Simulation summary

Formula & Symmetry & System & Functional & Remark & Result \\
\hline
amorphous InGaZnO$_{4}$ (a-InGaZnO$_{4}$) & - & O atom (bonded to 3 Ga and 1 Zn; 3.86 Å from the defect) at interstitial H (charge -1; as a hydroxyl; nearest metals Ga at 2.3 Å, In at 2.4 Å, Ga at 2.4 Å, Ga at 2.6 Å and In at 3.0 Å) & r²SCAN & not checked against measurements; a learned potential made the glass; metals trap two of the electrons, and in HSE06 such forms are almost never as stable as charge +1; includes a lasting rearrangement of the glass; without the cell's charged background, about 0.2 eV higher per unit of positive charge; with the core hole its sign may differ & initial-state O 1s binding energy relative to the average for oxygen in the defect-free film 0.13 eV; defect-induced initial-state shift in the O 1s binding energy of the same atom -0.22 eV \\
AlN(0001), with NH2 on three in four of the top Al atoms and NH3 on the rest & - & reaction N-H* + HfCp(OMe)3 → N-Hf(C5H5)(OMe)2* + MeOH (HfCp(OMe)3 = (cyclopentadienyl)trimethoxohafnium), 1.00 nm² cell & r2SCAN+rVV10 & the polar slab has an unscreened field & interatomic distance across the newly formed Hf–N bond in the relaxed product 2.31 Å \\
the aqueous oxidation of the Ge-Ge bond of GeH(GeH3)(OH)-GeH3 (a cluster model of germanium) by HO2⁻ & - & 3 further explicit waters, etchant at 1 mol/L, one-step oxidation & B3LYP-D4/C-PCM & this method missed its lab check; ωB97M-V's barriers for Ge and SiGe are far above those from measured etch rates & Gibbs free energy at 25 °C of the upper point relative to the lower point (points taken from the ωB97M-V barrier) 77.0 kJ/mol \\
isolated W adatom on clean β-Si$_{3}$N$_{4}$(0001) & - & adsorption only, no surface reaction & GGA-PBEsol & the same calculation in r2SCAN+rVV10 missed its lab check; the surface is metastable, as it has a lower form & E$_{bind}$ vs. free atom (> 0 if bound) 7.42 eV \\
Mo & Im$\bar{3}$m & under [100] uniaxial tensile stress & r²SCAN & not checked against measurements & engineering strain at the peak of the tensile stress–strain curve 12.5 % \\
m-HfO$_{2}$ & - & complex formed by an O vacancy defect and W at the Hf position, lowest-energy structure taken separately for each charge & r²SCAN & the supercell may bias an open shell's anisotropy; not checked against measurements & rate of change of the formation energy with equibiaxial tensile strain in (001), charge -1, Fermi level at the top of the valence band 13 meV/%; ∂E$_{form}$/∂ε for [100] uniaxial loading with free lateral relaxation, tensile strain positive, charge -1, Fermi energy at the VBM -63 meV/% \\
the (110) surface of non-polar orthorhombic (Pbcn) Hf0.5Zr0.5O2 & - & bare, lowest termination found & r2SCAN+rVV10 & not checked against measurements & surface energy 1.75 J/m² \\
decomposition of adsorbed Rh(C$_{2}$H$_{5}$)(CO)$_{2}$ to adsorbed Rh(CO)$_{2}$ and adsorbed C$_{2}$H$_{5}$ on the Rh(111) surface & - & - & rev-vdW-DF2 & this method missed its lab check & E$_{a}$ from the adsorbed reactant 0.43 eV \\
gas-phase reaction HfCpCl3 + Si(NH2)4 → Hf(NH2)Cl3 + Si(NH2)3(cyclo[CHCHCHCHCH]) & - & second reactant: a molecular model of an amino group; surface modeled: silicon nitride & ωB97X-D3(BJ) & - & d(Hf–N) of the new bond in the first product 2.00 Å; Mayer bond index for the Hf-N bond formed in the first product 1.21; Hirshfeld stockholder charge on the first product's hafnium atom 0.70 e; Si-C bond length in the second product (bond formed by the reaction) 1.91 Å; Mayer bond order between the newly bonded Si and C atoms in the second product 0.92; q(Si) (Hirshfeld, second product) 0.45 e \\
bare Ru(0001) & - & full inhibitor layer of C6H6 (bound by C6H6 → C6H6*), 1.57 nm² cell, 2.5 molecules per nm² & transition-state theory on r2SCAN+rVV10 & this method missed its lab check on layers' densities and losses & log10[k$_{des}$,mol (s⁻¹)] at 150 °C -4.2; log10[k$_{des}$,mol (s⁻¹)] at 250 °C -0.2; log10[k$_{des}$,mol (s⁻¹)] at 350 °C 2.6; log10[k$_{des}$,mol (s⁻¹)] at 450 °C 4.5 \\
gas-phase reaction Mg(OSiMe3)2 → Mg(OSiMe3) + OSiMe3 & - & - & a collision-limit estimate on PBE0-D3(BJ) & not checked against measurements & log10 of the upper-bound first-order rate constant (s⁻¹) in the high-pressure limit at 200 °C -30.7; log10 of the upper-bound first-order rate constant (s⁻¹) in the high-pressure limit at 300 °C -22.0; log10 of the upper-bound first-order rate constant (s⁻¹) in the high-pressure limit at 400 °C -15.9 \\
one Al atom on free-standing 1L 1H-MoS$_{2}$ with a 21.8°-misoriented 5-7 tilt boundary with Mo-Mo bonds & - & at the energy maximum along the penetration reaction coordinate & r2SCAN+rVV10 & the top is a crossing of two electronic states & vertical distance from the sheet midplane 1.96 Å; net Bader charge of Al 1.71 e; Hirshfeld atomic spin moment, Al 0.28 Bohr magnetons; total spin moment of the cell 1 Bohr magnetons; d$_{min}$(Al–S) 2.30 Å; d$_{min}$(Al–Mo) 2.73 Å \\
thin-film stack with amorphous HfO$_{2}$ over amorphous In$_{2}$O$_{3}$ & - & heterointerface 1 & HISS & one small model of the interface; the same calculation in HSE06 missed its lab check & valence band offset, VBM of amorphous In$_{2}$O$_{3}$ minus VBM of amorphous HfO$_{2}$ 0.32 eV; ΔE$_{C}$ = E$_{C}$(a-HfO$_{2}$) − E$_{C}$(a-In$_{2}$O$_{3}$) 3.08 eV \\
an extra O atom in amorphous Ta4N & - & in one cell, at the highest saddle of the easiest endless path, with nearby atoms Ta 2.02, Ta 2.06, Ta 2.17, N 2.32, Ta 2.40 Å away & r²SCAN & a learned potential made the glass; no mode is imaginary here, as the unstable one also moves the host & ν$_{min}$ of the three O modes (host fixed) 136 cm-1; middle of the three O normal-mode frequencies in a rigid host 410 cm-1; vibration frequency of the stiffest of the three oxygen modes in a static host 612 cm-1 \\
otherwise bare Si(001)-(2×1) & - & reaction SbH* → Sb* + H* (decomposition of an adsorbed fragment; the group's H moves to a surface Si atom that is two bonds from its site) bridging the two atoms of one dimer (Si and Si), 2.36 nm² surface cell & r2SCAN+rVV10 & - & d(H–Si) at the TS (bond formed) 1.70 Å; transition-state interatomic distance of the Sb–H bond broken in the reaction 2.24 Å; lower bound on ν$_{imag}$ at the transition state 529 cm-1 \\
low-cristobalite SiO$_{2}$ (101) facet terminated by single silanols at 4.9/nm² & - & N atom (in C12H34N4Zr; bonded to 2 C and Zr; one of 2 alike) of reacted Zr(NEtMe)4 (turned into C12H34N4Zr (with H2 from the slab, on O)), 0.61 nm⁻² coverage & PBEsol ΔSCF on r2SCAN+rVV10 geometries & its lab check passed, but had no case like this; other products may be lower & BE(N 1s) relative to E$_{vac}$ of the surface prior to adsorption (single-line experimental calibration) 403.80 eV \\